First-principles data

At the PW91 level, a copper substitutional on magnesium (site 3 of 3) in Mg5ZnO6 [Cmmm] (1 in every 20 substituted) shows a net spin moment of the cell of 1 μB and a largest spin moment on one atom of 0.578 μB. According to HSE03, As substituting for S in a sheet of GaS (under +1.2% of biaxial strain in its plane, 25% As) (remark: doubtful) has a net spin moment of the cell of 0.500 μB and a largest spin moment on one atom of 0.092 μB.